Relaxed structures from a DFT study of an O vacancy near the interface of amorphous La2O3 on amorphous SiO2

They can include metastable forms and reference structures, such as a clean host or a free molecule. Learned potentials proposed many of the starting structures, and made any amorphous part.

A periodic cell (La72O247Si70), relaxed in HSE06:
389
Lattice="11 11 0 -11 11 0 0 0 26.0342" pbc="T T T"
Si 1.377 3.893 0.058
O 4.634 5.772 0.08
La -6.115 10.424 0.115
La 4.932 10.43 0.079
Si 1.356 14.834 0.083
O 5.728 8.149 0.187
O -5.335 8.085 0.272
O 0.979 8.165 0.348
O 0.964 19.141 0.3
La -9.661 11.882 0.449
O 7.419 10.81 0.528
La 1.353 11.815 0.509
O -3.588 10.773 0.596
La -2.281 3.011 0.76
O 2.727 3.338 0.839
O -1.024 11.382 0.837
O 9.979 11.419 0.82
La -2.28 13.953 0.765
O 0.111 3.279 0.852
La -0.654 6.44 0.914
O 0.116 14.204 0.905
O 2.726 14.303 0.852
La -0.684 17.419 0.893
O 3.042 10.424 1.128
O -8.014 10.463 1.104
La 2.824 7.014 1.438
La 2.799 17.992 1.373
O -4.925 14.211 1.509
O 6.115 14.308 1.539
O -2.196 4.955 2.196
O -2.222 15.912 2.171
O 5.441 10.636 2.422
O -1.518 8.221 2.55
La -3.758 8.979 2.488
La 7.382 9.079 2.459
O -5.649 10.553 2.453
O -1.479 19.243 2.515
O 0.91 6.1 2.599
O 0.897 17.12 2.58
La -4.572 16.212 2.74
La -4.51 5.34 2.787
O -2.413 13.017 2.843
O 8.62 13.056 2.836
O -9.686 11.992 2.919
O 4.119 16.708 2.909
O 4.087 5.695 2.997
O 1.319 11.842 2.998
La 2.692 3.797 3.34
La -0.954 11.039 3.305
La 10.107 11.103 3.294
La 2.752 14.827 3.331
O -8.24 8.267 3.363
O 2.69 8.274 3.436
La -4.657 12.503 3.436
La 6.361 12.592 3.407
La -7.934 10.577 3.482
La 3.212 10.566 3.478
O -4.619 7.486 4.04
O 4.091 13.227 4.121
O -6.887 13.283 4.124
La -1.399 3.894 4.226
La 0.139 7.547 4.225
La -1.398 14.893 4.2
La 0.181 18.564 4.189
O -3.11 10.261 4.336
O 7.995 10.207 4.388
O -4.036 4.094 4.546
O -4.031 15.047 4.528
O 1.001 14.649 4.827
O 0.465 20.844 4.782
O 0.969 3.643 4.894
La -6.992 7.109 4.939
O 0.196 9.766 4.943
La 3.895 7.095 5.019
O -0.893 12.651 5.038
O -0.897 1.642 5.061
O 3.565 15.9 5.587
O -0.936 16.746 5.649
O 3.51 4.895 5.667
O -1.021 5.766 5.65
La 1.249 12.522 5.726
O 6.395 12.471 5.716
La 1.22 1.528 5.832
O -4.656 12.437 5.761
O 2.943 10.705 5.982
O -7.988 10.758 5.985
O 1.795 18.33 6.046
O 1.734 7.337 6.12
La -3.66 8.558 6.085
La 7.351 8.606 6.191
La -5.677 14.475 6.155
La 5.329 14.471 6.169
La -2.531 11.984 6.484
La 8.473 11.993 6.516
La 1.4 16.11 6.731
La 1.372 5.11 6.789
O -5.803 8.186 6.85
O 5.188 8.186 6.877
La 1.353 20.422 6.995
La 1.254 9.445 7.054
O -2.296 3.084 7.598
O -3.681 10.312 7.643
O 10.564 10.964 7.632
O -2.296 14.082 7.576
O 7.311 10.323 7.692
La 4.767 10.542 7.728
La -6.173 10.583 7.697
O -0.491 11.041 7.734
O 1.448 13.762 7.705
La -2.218 16.578 7.73
O 1.403 2.775 7.776
La -2.248 5.591 7.763
O -2.285 7.88 7.816
O -2.247 18.892 7.832
O -4.751 4.927 8.066
O -4.759 15.936 8.078
O -6.043 13.037 8.278
O 4.967 13.022 8.259
O -0.136 5.266 8.638
O -0.113 16.233 8.588
O -8.227 9.935 8.661
O 2.736 9.951 8.686
O 2.885 16.414 8.832
O 2.875 5.42 8.861
La -6.19 6.803 9.038
La 4.814 6.774 9.049
La -1.772 9.761 9.168
La 9.314 9.762 9.18
La -0.471 13.835 9.189
La 6.974 13.938 9.247
La -4.019 13.959 9.244
La -0.491 2.913 9.281
La -7.875 13.969 9.381
La 3.123 13.958 9.351
O -5.853 9.149 9.814
O 5.118 9.15 9.815
O 8.885 12.345 10.031
O -2.143 12.368 10.033
O -2.454 4.484 10.141
O -2.449 15.514 10.115
La 1.155 17.088 10.414
La 1.157 6.129 10.452
O 0.023 8.499 10.504
O 0.042 19.517 10.498
O 1.132 14.686 10.712
O 1.139 3.717 10.764
La -8.122 9.846 10.873
La 2.875 9.84 10.896
O -8.374 12.244 10.915
O 2.635 12.239 10.902
O -4.884 6.578 11.093
O 6.116 6.584 11.097
O 3.179 7.285 11.139
O 3.182 18.274 11.104
O -2.549 9.829 11.425
O 8.47 9.816 11.419
O -6.851 14.816 11.52
O 4.153 14.806 11.497
O -4.497 13.417 11.555
O 6.499 13.391 11.554
La -4.649 8.85 11.686
La 6.358 8.851 11.672
La -2.997 5.343 12.114
La -2.985 16.346 12.095
La 8.51 12.142 12.209
La -2.493 12.159 12.207
O -6.154 10.548 12.434
O 4.852 10.542 12.439
Si -5.631 14.185 12.401
Si 5.363 14.17 12.389
La 1.984 13.602 12.55
La 1.994 2.609 12.579
La -0.747 8.748 12.638
O -0.327 17.26 12.632
La -0.733 19.739 12.641
O -0.317 6.269 12.656
La 4.241 6.105 12.779
La 4.237 17.096 12.752
O 0.011 1.481 12.994
O -9.453 9.7 13.044
O 0.008 12.482 12.997
O 1.533 9.702 13.053
O -2.177 3.372 13.232
O 1.963 5.064 13.234
O -2.173 14.382 13.226
O 5.985 15.442 13.157
O -5.009 15.456 13.171
O 1.953 16.058 13.194
O -2.824 7.578 13.349
O -6.398 13.095 13.386
O 4.589 13.092 13.377
O -2.816 18.581 13.353
Si -6.268 11.491 13.711
Si 4.727 11.489 13.712
Si 0.58 5.627 13.844
Si 0.577 16.625 13.819
O -5.322 7.68 13.871
O 5.684 7.698 13.869
O -1.501 10.708 13.981
O 9.507 10.7 13.976
Si -0.404 0.794 14.412
Si -0.41 11.8 14.416
Si -8.959 10.2 14.482
Si 2.03 10.204 14.489
O -7.678 11.211 14.465
O 3.316 11.208 14.463
Si -3.876 7.733 14.582
Si 7.13 7.744 14.582
O -4.917 11.345 14.63
O 6.074 11.356 14.637
Si -1.549 3.493 14.702
O -0.247 4.483 14.661
Si -1.549 14.504 14.697
O -0.243 15.49 14.654
O 0.946 6.822 14.941
O 0.952 17.828 14.905
O -10.135 11.099 15.185
O 0.857 11.107 15.192
O -1.064 2.042 15.272
O -8.496 8.896 15.344
O -1.068 13.053 15.272
O 3.531 6.374 15.429
O 2.492 8.903 15.355
O -3.658 9.146 15.363
O 7.346 9.16 15.36
O 3.525 17.354 15.406
O -2.709 4.108 15.678
O -3.578 6.592 15.702
O -2.71 15.124 15.668
O -3.583 17.609 15.711
Si 2.23 18.363 15.732
Si 2.226 7.372 15.753
Si -4.293 10.519 15.889
Si 6.7 10.525 15.892
O -5.341 15.78 16.194
O 5.659 15.765 16.176
Si -3.745 5.14 16.366
Si -3.741 16.153 16.367
Si 4.246 5.433 16.603
Si 4.245 16.419 16.582
O -3.179 11.392 16.676
O 7.809 11.402 16.684
O -5.523 10.228 16.897
O 5.469 10.223 16.898
O 3.133 15.3 16.949
O 3.129 4.317 16.962
O 2.097 18.336 17.348
O 2.095 7.35 17.368
O 0.977 2.91 17.733
O 1.007 13.86 17.731
O 4.49 17.415 17.832
O 4.486 6.421 17.86
O -3.385 5.16 17.96
Si -2.691 12.144 18.015
Si 8.297 12.155 18.021
O -3.364 16.159 17.958
O -1.095 1.346 18.107
O -1.082 12.321 18.108
Si 2.394 3.539 18.176
O -3.397 13.591 18.166
O 7.58 13.596 18.179
Si 2.407 14.528 18.171
Si 3.341 7.437 18.415
Si -5.798 9.875 18.439
Si 5.206 9.877 18.444
Si 3.345 18.427 18.393
O -7.073 8.906 18.521
O 3.93 8.913 18.543
O -7.591 13.363 18.601
O 3.443 13.383 18.629
Si -0.216 13.532 18.748
Si -0.236 2.557 18.754
O -1.23 3.831 18.922
Si -2.85 3.943 18.887
O -1.197 14.82 18.886
Si -2.816 14.937 18.869
O -4.466 9.159 19.062
O 6.543 9.161 19.055
O -6.156 11.228 19.25
O 4.858 11.233 19.255
O -3.124 11.344 19.337
O 7.878 11.351 19.345
O 1.997 4.529 19.403
O 1.981 15.533 19.376
O 2.867 6.94 19.848
Si -7.221 12.311 19.766
Si 3.791 12.31 19.782
O 2.886 17.926 19.83
Si -3.381 9.918 20.005
Si 7.624 9.92 20.003
O 0.385 2.172 20.208
O -1.938 9.209 20.234
O 9.071 9.217 20.224
O 0.387 13.159 20.214
O -8.552 11.545 20.268
O 2.454 11.542 20.26
O -3.371 4.06 20.411
O -3.314 15.05 20.401
Si 2.527 5.534 20.549
Si 2.519 16.526 20.529
O -6.578 13.187 20.968
O 4.422 13.163 21.007
O 3.87 4.839 21.105
Si -9.879 12.015 21.08
Si 1.127 11.998 21.081
O 3.84 15.806 21.102
O 0.332 8.194 21.223
O 0.078 10.786 21.157
O 0.364 19.219 21.175
O 0.066 21.809 21.17
Si -0.728 9.407 21.319
Si -0.716 20.412 21.304
O -4.149 10.146 21.397
O 6.851 10.137 21.395
O 1.502 5.929 21.749
O 1.498 16.942 21.723
Si -6.566 14.536 21.85
Si 4.402 14.521 21.877
Si -3.546 3.814 21.992
Si -3.5 14.816 21.981
Si 1.364 18.497 22.229
O 2.887 19.101 22.223
Si 1.347 7.48 22.267
O 2.869 8.089 22.253
O -5.08 14.857 22.338
O 5.88 14.868 22.374
O 1.656 12.519 22.521
O -9.345 12.552 22.513
O -2.944 13.371 22.495
O 8.001 13.357 22.48
O -1.418 20.383 22.744
O -2.845 4.99 22.824
O -1.445 9.433 22.754
O -2.813 16.011 22.803
Si 6.339 10.049 22.889
Si -4.682 10.104 22.886
O 4.792 9.639 23.092
O -6.234 9.704 23.071
O -7.448 14.309 23.19
O 3.514 14.297 23.212
Si -7.115 8.388 23.44
Si 3.882 8.343 23.467
O 6.424 11.498 23.599
O -4.601 11.563 23.568
O -3.822 9.043 23.741
O 7.21 8.962 23.697
O 0.852 18.785 23.728
O 4.868 7.127 23.836
O -6.087 7.209 23.807
O 0.839 7.768 23.77
Si 2.47 13.149 23.784
Si -8.518 13.188 23.76
Si -2.241 8.711 23.932
Si 7.567 12.639 23.881
Si -3.426 12.658 23.884
Si -2.208 19.68 23.935
O -2.008 7.136 23.969
O -1.945 18.11 24.051
Si -2.689 5.691 24.271
Si -2.662 16.663 24.275
O -2.204 11.858 24.607
O 8.837 11.885 24.568
O 1.397 3.003 24.663
O 1.369 13.934 24.696
O -7.945 8.695 24.81
O 3.058 8.677 24.831
O -10.035 10.335 24.769
O 0.977 10.325 24.79
O -7.628 12.324 24.792
O 3.383 12.296 24.804
O -4.01 13.717 24.914
O 6.976 13.685 24.923
Si 1.352 19.821 24.94
O -4.126 5.984 24.995
Si 1.361 8.811 24.969
O -4.108 16.968 24.968
O -1.791 4.927 25.322
Si -5.488 6.829 25.292
Si 5.551 6.83 25.309
O 9.209 9.324 25.35
O -1.783 15.863 25.315
O -1.806 9.297 25.367
La -6.137 14.488 25.696
La 4.864 14.48 25.727
O 1.402 5.469 25.943
Si -2.159 10.808 25.896
Si 8.864 10.841 25.859
O 1.354 16.409 25.956
O 4.531 16.755 25.982

A periodic cell (La72O247Si70, charge -1, net moment 1 μB), relaxed in HSE06:
389
Lattice="11 11 0 -11 11 0 0 0 26.0342" pbc="T T T"
Si 1.385 3.898 0.059
O 4.602 5.808 0.06
O 5.659 8.212 0.078
La -6.127 10.418 0.113
La 4.91 10.454 0.077
Si 1.326 14.821 0.088
O -5.338 8.075 0.261
O 0.964 8.167 0.327
O 0.945 19.126 0.301
O 7.413 10.831 0.529
La 1.329 11.798 0.514
La -9.669 11.879 0.463
O -3.605 10.747 0.578
La -2.282 2.999 0.767
O 0.114 3.285 0.848
O 2.735 3.348 0.842
O -1.037 11.342 0.838
O 9.972 11.426 0.81
La -2.292 13.937 0.786
La -0.647 6.43 0.915
O 0.107 14.133 0.89
O 2.711 14.318 0.852
La -0.765 17.45 0.946
O -8.027 10.44 1.098
O 3.01 10.393 1.13
La 2.831 7.063 1.434
La 2.752 17.941 1.377
O -4.896 14.249 1.523
O 6.127 14.29 1.538
O -2.194 4.945 2.199
O -2.164 15.853 2.221
La 7.373 9.012 2.385
O -5.657 10.556 2.45
O 5.419 10.624 2.406
La -3.77 8.979 2.493
O 0.929 6.109 2.587
O -1.52 8.228 2.559
O 0.858 17.12 2.6
O -1.409 19.385 2.579
La -4.509 5.314 2.804
O -2.417 12.954 2.837
O 8.626 13.043 2.838
La -4.524 16.258 2.78
O -9.693 11.957 2.908
O 4.113 16.676 2.908
O 4.12 5.744 2.992
O 1.311 11.837 3.003
La 2.726 3.854 3.333
La -0.96 11.01 3.311
La 10.081 11.038 3.296
La 2.753 14.783 3.349
O 2.672 8.282 3.446
La 6.386 12.529 3.413
O 2.739 19.233 3.366
La -7.95 10.538 3.468
La 3.209 10.569 3.483
La -4.665 12.516 3.461
O -4.622 7.471 4.035
O 4.129 13.213 4.101
O -6.876 13.332 4.128
La -1.39 3.873 4.223
La 0.148 7.539 4.227
La -1.401 14.854 4.222
La 0.2 18.569 4.221
O -3.123 10.244 4.354
O 8.004 10.217 4.455
O -3.962 14.895 4.538
O -4.01 4.086 4.566
O 0.511 20.864 4.802
O 0.985 3.654 4.865
La -6.991 7.09 4.939
O 1.015 14.599 4.856
La 3.912 7.115 5.032
O 0.196 9.747 4.958
O -0.878 1.633 5.058
O -0.916 12.617 5.05
O -1.01 5.754 5.649
O 3.568 15.883 5.586
O 3.523 4.905 5.665
O 6.385 12.45 5.733
O -0.88 16.718 5.665
La 1.249 1.534 5.77
O -4.749 12.35 5.818
La 1.207 12.488 5.779
O 2.932 10.706 5.99
O -7.955 10.763 5.958
O 1.734 7.329 6.129
La -3.656 8.543 6.087
La -5.651 14.499 6.145
O 1.816 18.338 6.078
La 7.313 8.643 6.163
La 5.339 14.453 6.164
La -2.571 11.99 6.486
La 8.482 11.969 6.501
La 1.397 16.101 6.732
La 1.378 5.102 6.779
O -5.795 8.17 6.842
O 5.143 8.221 6.916
La 1.374 20.447 7.006
La 1.259 9.426 7.062
O -2.288 3.072 7.596
La -6.149 10.65 7.621
O 10.555 10.943 7.65
O -2.327 14.088 7.575
O -3.665 10.301 7.653
O 7.309 10.35 7.741
La 4.763 10.555 7.739
O -0.495 11.04 7.712
O 1.426 13.766 7.735
La -2.226 16.599 7.681
O 1.416 2.763 7.751
La -2.244 5.58 7.753
O -2.275 7.871 7.82
O -2.266 18.898 7.802
O -4.737 4.926 8.06
O -4.78 15.94 8.116
O 4.957 13.04 8.265
O -6.038 13.052 8.29
O -0.132 5.25 8.63
O -8.198 10.024 8.649
O -0.124 16.251 8.586
O 2.722 9.984 8.698
O 2.889 16.417 8.838
O 2.872 5.421 8.86
La -6.181 6.807 9.023
La 4.813 6.781 9.038
La 9.288 9.75 9.166
La -1.765 9.766 9.156
La -0.493 13.875 9.206
La 6.981 13.928 9.238
La -0.481 2.892 9.254
La -4.028 13.984 9.256
La -7.875 13.971 9.37
La 3.114 13.968 9.358
O -5.851 9.134 9.822
O 5.101 9.164 9.836
O -2.14 12.371 10.039
O 8.895 12.354 10.043
O -2.453 4.481 10.137
O -2.437 15.515 10.127
La 1.155 6.122 10.442
La 1.148 17.11 10.403
O 0.036 8.498 10.503
O 0.029 19.48 10.492
O 1.125 14.7 10.725
O 1.138 3.712 10.757
La 2.873 9.844 10.899
La -8.074 9.867 10.852
O 2.638 12.247 10.922
O -8.357 12.256 10.925
O -4.88 6.571 11.09
O 6.119 6.593 11.104
O 3.173 7.283 11.14
O 3.183 18.284 11.1
O -2.537 9.826 11.421
O 8.471 9.819 11.426
O -6.844 14.822 11.522
O 4.151 14.809 11.508
O -4.493 13.419 11.568
O 6.499 13.394 11.555
La -4.638 8.845 11.675
La 6.357 8.858 11.674
La -2.997 5.337 12.102
La -2.979 16.352 12.096
La 8.515 12.145 12.207
La -2.493 12.156 12.204
O -6.124 10.564 12.425
Si -5.628 14.192 12.407
Si 5.364 14.172 12.393
O 4.848 10.542 12.45
La 1.996 2.615 12.574
La -0.741 8.748 12.632
La 1.98 13.61 12.555
O -0.324 17.259 12.638
La -0.727 19.741 12.63
O -0.313 6.27 12.657
La 4.237 17.099 12.735
La 4.245 6.11 12.769
O 0.014 1.484 12.992
O -9.441 9.703 13.03
O 0.008 12.479 13.004
O 1.534 9.703 13.065
O -2.173 3.374 13.235
O 1.967 5.064 13.237
O -2.171 14.383 13.23
O 5.988 15.444 13.161
O -5.006 15.462 13.176
O 1.96 16.062 13.208
O -2.819 7.577 13.35
O -6.395 13.105 13.395
O 4.592 13.095 13.386
O -2.808 18.584 13.358
Si -6.254 11.499 13.706
Si 4.725 11.493 13.719
Si 0.584 5.629 13.844
Si 0.58 16.625 13.823
O -5.321 7.682 13.867
O 5.688 7.702 13.874
O -1.501 10.703 13.988
O 9.516 10.699 13.98
Si -0.396 0.795 14.409
Si -0.412 11.797 14.42
Si -8.949 10.199 14.467
Si 2.031 10.206 14.499
O -7.662 11.201 14.458
O 3.316 11.212 14.477
Si -3.876 7.732 14.577
Si 7.135 7.746 14.582
O -4.907 11.355 14.631
O 6.074 11.357 14.644
Si -1.543 3.495 14.703
O -0.243 4.488 14.666
Si -1.545 14.502 14.699
O -0.238 15.486 14.658
O 0.951 6.824 14.943
O 0.95 17.827 14.913
O -10.12 11.103 15.176
O 0.856 11.107 15.202
O -1.053 2.044 15.273
O -8.494 8.894 15.336
O -1.069 13.051 15.278
O 3.536 6.375 15.429
O 2.495 8.905 15.366
O -3.662 9.144 15.364
O 7.352 9.16 15.365
O 3.528 17.355 15.407
O -2.703 4.109 15.681
O -3.58 6.593 15.701
O -2.704 15.126 15.673
O -3.579 17.61 15.714
Si 2.232 18.364 15.73
Si 2.23 7.372 15.755
Si -4.294 10.519 15.886
Si 6.707 10.526 15.892
O -5.335 15.777 16.195
O 5.662 15.763 16.181
Si -3.742 5.141 16.364
Si -3.736 16.154 16.368
Si 4.252 5.433 16.6
Si 4.247 16.417 16.58
O -3.182 11.386 16.684
O 7.821 11.406 16.673
O -5.534 10.231 16.886
O 5.484 10.225 16.907
O 3.135 15.297 16.947
O 3.135 4.317 16.962
O 2.098 18.338 17.346
O 2.101 7.343 17.371
O 0.985 2.904 17.736
O 1.01 13.847 17.728
O 4.489 17.412 17.833
O 4.496 6.421 17.856
O -3.379 5.163 17.959
Si -2.695 12.145 18.018
Si 8.306 12.159 18.011
O -3.361 16.162 17.96
O -1.087 1.344 18.108
O -1.086 12.314 18.115
Si 2.399 3.542 18.177
O -3.394 13.597 18.16
O 7.59 13.6 18.166
Si 2.405 14.526 18.168
Si 3.35 7.433 18.415
Si -5.805 9.877 18.428
Si 5.209 9.877 18.45
Si 3.344 18.425 18.392
O -7.075 8.905 18.519
O 3.933 8.911 18.539
O -7.583 13.372 18.61
O 3.443 13.386 18.634
Si -0.214 13.527 18.745
Si -0.228 2.556 18.757
O -1.222 3.832 18.918
Si -2.842 3.944 18.881
O -1.189 14.82 18.873
Si -2.809 14.938 18.868
O -4.468 9.164 19.044
O 6.541 9.162 19.073
O -6.161 11.228 19.242
O 4.852 11.232 19.256
O -3.141 11.357 19.344
O 7.875 11.355 19.329
O 1.993 4.535 19.398
O 1.968 15.536 19.365
O 2.886 6.933 19.849
Si -7.218 12.313 19.771
Si 3.785 12.307 19.784
O 2.884 17.922 19.827
Si -3.394 9.924 19.998
Si 7.623 9.934 20.009
O 0.386 2.173 20.214
O -1.949 9.219 20.217
O 9.068 9.232 20.234
O 0.384 13.158 20.214
O -8.552 11.549 20.268
O 2.445 11.539 20.255
O -3.365 4.053 20.405
O -3.293 15.043 20.402
Si 2.506 16.523 20.524
Si 2.527 5.532 20.551
O -6.568 13.179 20.975
O 4.414 13.155 21.012
O 3.859 4.822 21.111
Si -9.874 12.018 21.09
Si 1.121 11.995 21.083
O 3.82 15.794 21.098
O 0.305 8.187 21.198
O 0.071 10.785 21.158
O 0.354 19.221 21.175
O 0.07 21.813 21.184
Si -0.744 9.407 21.309
Si -0.719 20.418 21.317
O -4.171 10.133 21.387
O 6.856 10.182 21.396
O 1.496 5.936 21.739
O 1.481 16.94 21.714
Si -6.557 14.53 21.858
Si 4.393 14.516 21.878
Si -3.551 3.802 21.985
Si -3.486 14.806 21.984
Si 1.326 7.489 22.249
O 2.832 8.126 22.221
Si 1.35 18.493 22.23
O 2.873 19.094 22.218
O -5.068 14.867 22.323
O 5.874 14.874 22.355
O 1.656 12.519 22.518
O -9.331 12.557 22.517
O 7.981 13.339 22.468
O -2.951 13.351 22.493
O -1.467 9.425 22.739
O -2.844 4.968 22.823
O -2.78 15.982 22.812
O -1.419 20.384 22.756
Si -4.699 10.094 22.88
Si 6.323 10.058 22.883
O 4.775 9.647 23.05
O -6.252 9.698 23.062
O -7.424 14.296 23.204
O 3.516 14.291 23.217
Si -7.131 8.382 23.438
Si 3.852 8.363 23.435
O 6.402 11.498 23.613
O -4.61 11.551 23.561
O 0.812 7.773 23.749
O -3.838 9.028 23.727
O 7.197 8.961 23.671
O 0.839 18.778 23.727
O 4.811 7.124 23.787
O -6.101 7.203 23.799
Si -8.503 13.182 23.774
Si 2.461 13.15 23.788
O -2.028 7.122 23.943
Si -2.259 8.697 23.918
Si -3.434 12.642 23.886
Si 7.553 12.635 23.88
Si -2.228 19.678 23.936
O -1.971 18.108 24.048
Si -2.703 5.679 24.269
Si -2.693 16.664 24.28
O -2.212 11.838 24.604
O 8.827 11.879 24.555
O 1.409 3.005 24.665
O 1.362 13.945 24.685
O -7.96 8.687 24.806
O 3.026 8.706 24.794
O -10.051 10.326 24.775
O 0.936 10.331 24.771
O -7.627 12.307 24.803
O 3.366 12.293 24.81
Si 1.335 8.82 24.948
O -4.02 13.701 24.914
O 6.971 13.694 24.914
O -4.177 16.959 24.88
Si 1.336 19.812 24.946
O -4.146 5.968 24.981
O -1.802 4.928 25.326
Si -5.503 6.82 25.285
Si 5.512 6.851 25.262
O -1.821 9.275 25.354
O 9.179 9.32 25.356
O -1.845 15.886 25.362
La -6.116 14.528 25.725
La 4.859 14.476 25.749
O 1.402 5.473 25.937
Si -2.17 10.784 25.891
Si 8.854 10.847 25.857
O 1.28 16.396 25.981
O 4.508 16.748 25.968
